Simulation summary

* triclinic LuIr2Te4I3 [P-1, #2]: r2SCAN+D4 net moment 0.00 μB per atom
* tetragonal LaRhGe3 [I4mm, #107]: DFT (r2SCAN) net moment 0.00 μB per atom
* orthorhombic ScNbO4 [Pnc2, #30]: r2SCAN+U net moment 0.00 μB per atom
* monoclinic KTlCrCl4 [P21, #4]: r2SCAN+rVV10 net moment 0.00 μB per atom
* K2Ti2O3S2 [C2/m]: r2SCAN+rVV10 net moment 0.00 μB per atom
* trigonal Mn3Ni3GeAs2 [P3m1, #156]: DFT (r2SCAN) net moment 1.25 μB per atom
* K3AsO4 [I-43m]: hybrid DFT (HSE06) net moment 0.00 μB per atom
* orthorhombic Mn2F5 [Cmcm, #63]: r2SCAN+U net moment 0.00 μB per atom